Calculated properties

With harmonic transition-state theory on RPBE//rev-vdW-DF2, we obtain for the reaction Mo(CH2CHCH2)Cp(CO)2* → MoCp(CO)2* + CH2CHCH2* on Mo(321) (remark: an adsorbate's ring lies on the surface, and has nearly left its metal; DFT didn't follow the whole path) a log10(k1/s⁻¹), forward step, T = 200 °C of 6.0, a log10(k1/s⁻¹), forward step, T = 300 °C of 7.3 and a log10(k1/s⁻¹), forward step, T = 400 °C of 8.1. Calculations on the hfac (hexafluoroacetylacetonate) H-loss step Ir(hfac)(CO)2* → Ir(CF3C(O)CC(CF3)O)(CO)2* + H* on Ir(111) precovered with 11.2 Al per nm² (1.61 nm² cell, hfac: hexafluoroacetylacetonate) with harmonic transition-state theory on RPBE//rev-vdW-DF2 (remark: the surface itself rearranges; it may split as it lands; the layer rearranges into a higher form than its reference, and a lower one may exist; the search may have missed a lower arrangement of the layer; only an estimate, as no saddle converged; may be too fast, as any rise to the separated fragments isn't counted; further bonds break past the saddle) yield a log10(k1/s⁻¹), forward step, T = 200 °C of -12.1, a log10(k1/s⁻¹), forward step, T = 300 °C of -7.6 and a log10(k1/s⁻¹), forward step, T = 400 °C of -4.4. With harmonic transition-state theory on r²SCAN+rVV10//rev-vdW-DF2, we obtain for the reaction CH2CHCC* + O* → CHCHCC* + OH* on Rh(100) (remark: the same calculation in rev-vdW-DF2 missed its lab check on barriers) a log10 of the forward rate constant in site⁻¹ s⁻¹ at 200 °C and unit coverages of -2.1, a log10 of the forward rate constant in site⁻¹ s⁻¹ at 300 °C and unit coverages of 0.5, a log10 of the forward rate constant in site⁻¹ s⁻¹ at 400 °C and unit coverages of 2.3 and a log₁₀(k_−1/s⁻¹), reverse step, per site with θ = 1 for each reacting adsorbate, T = 300 °C of -0.1. Calculations on scission of surface-bound CH3OH into surface-bound CH3 and OH on Ru(10-15) predosed with O to 8.9 atoms/nm² (slab area 1.35 × 10⁻¹⁴ cm² per cell) with harmonic transition-state theory on rev-vdW-DF2 (remark: this method missed its lab check on clean surfaces' barriers; the search may have missed a lower arrangement of the layer) yield a log10(k1/s⁻¹), forward step, T = 200 °C of -4.8, a log10(k1/s⁻¹), forward step, T = 300 °C of -1.6, a log10(k1/s⁻¹), forward step, T = 400 °C of 0.6 and a log10 of the reactive sticking coefficient at 300 °C, neglecting site blocking by the layer of -9.3.